We ran r²SCAN on CoNi3Rh3 in P63/m, #176 and found that its volume is 12.2 Å³/atom.
We ran r2SCAN+rVV10 on TlYSeS in P-6m2 and found that its formation energy is -1.67 eV/atom.
When Cu8AuAl2 in C2/m is calculated with r²SCAN, the resistivity times mean free path along worst axis is 10.6 ×10⁻¹⁶ Ω m².
When Ru2Sb3Te in Pm, #6 is calculated with r²SCAN, the resistivity times mean free path along worst axis is 339 ×10⁻¹⁶ Ω m².
We ran r²SCAN on Zr4BN2 in Cmcm, #63 and found that its interband ε2 (0.5 eV) is 50, its interband ε2 (0.75 eV) is 34, its interband ε2 (1 eV) is 35, its interband ε2 (1.25 eV) is 29, its interband ε2 (1.5 eV) is 25 and its interband ε2 (2 eV) is 15.
We ran r²SCAN on Pd2In2Sn in Pmmn, #59 and found that its volume is 20.4 Å³/atom.
We ran r2SCAN+U on CaPuTi2O6 in Pc and found that its sizes of spin moments (with spin-orbit coupling, Pu) is 4.21 μB.
When Rb5PuO4 in P-1 is calculated with r2SCAN+rVV10, the volume is 28.7 Å³/atom.